Computed values

## NbN(10-10) [P-6m2]/MgTa2O6(100) [P42/mnm]
r2SCAN+rVV10 with HSE06 band edges results
remark: this method failed a lab check: a barrier's change between two metals on one substrate
n-type SBH: 1.49 eV
p-type SBH: 2.96 eV

## RhSb on AlGaAs2(110)
r2SCAN with HSE06 band edges results
remark: this method failed its lab check
n-type SBH: 1.19 eV
p-type SBH: 0.55 eV

## ErAu2 on ZnO(0001)
r2SCAN with HSE06 band edges results
remark: this method failed its lab check; 4f levels left out
n-type SBH: -1.14 eV
p-type SBH: 3.64 eV

## YCu2 on Si(100)
r2SCAN with HSE06 band edges results
remark: this method failed its lab check
n-type SBH: 0.17 eV
p-type SBH: 0.95 eV

## ScPd on GaAs(110)
r2SCAN with HSE06 band edges results
remark: this method failed its lab check
n-type SBH: 0.51 eV
p-type SBH: 0.72 eV

## ZnGa2O4(001) (spinel type)–Sn(100) interface
r2SCAN+rVV10 with HSE06 band edges results
n-type SBH: 0.37 eV

## YGa on AlN(0001)
r2SCAN with HSE06 band edges results
remark: this method failed its lab check
n-type SBH: 2.23 eV
p-type SBH: 3.38 eV

## P63/mmc Ru(0001) on Pnnm PtO2(110)
r2SCAN+rVV10 with HSE06 band edges results
remark: this method failed a lab check: a barrier's change between two metals on one substrate
n-type SBH: 0.99 eV
p-type SBH: 1.12 eV

## 1L MoS2 in contact with Cr(110)
r2SCAN+rVV10 with HSE06 band edges results
remark: this method failed a lab check: a barrier's change between two contacts, against spectra
n-type SBH: 0.858 eV
p-type SBH: 1.22 eV

## CoIn2 on ZnO(0001)
r2SCAN with HSE06 band edges results
remark: this method failed its lab check
n-type SBH: -0.15 eV
p-type SBH: 2.65 eV

## W(111) [Im-3m]/MoSe2(0001) [P63/mmc]
r2SCAN+rVV10 with HSE06 band edges results
remark: this method failed a lab check: a barrier's change between two metals on one substrate
n-type SBH: 0.72 eV
p-type SBH: 0.69 eV

## Sb(0001) [R-3m]/BaTiF6(11-20) [R-3m]
r2SCAN+rVV10 with HSE06 band edges results
remark: this method failed a lab check: a barrier's change between two metals on one substrate
n-type SBH: 0.65 eV
p-type SBH: 5.99 eV

## Cmcm ZrSi2(010) on P63mc GaN(10-10)
r2SCAN+rVV10 with HSE06 band edges results
remark: this method failed a lab check: a barrier's change between two metals on one substrate
n-type SBH: 0.48 eV
p-type SBH: 2.72 eV

## YF3(001) (β-YF3 type)–Pd(111) interface
r2SCAN+rVV10 with HSE06 band edges results
n-type SBH: 5.24 eV

## 1L MoSe2 in contact with As(0001)
r2SCAN+rVV10 with HSE06 band edges results
remark: this method failed a lab check: a barrier's change between two contacts, against spectra
n-type SBH: 0.541 eV
p-type SBH: 1.264 eV

## Mo(110) [Im-3m]/Cu2O(110) [Pn-3m]
r2SCAN+rVV10 with HSE06 band edges results
remark: this method failed a lab check: a barrier's change between two metals on one substrate
n-type SBH: 0.91 eV
p-type SBH: 1.04 eV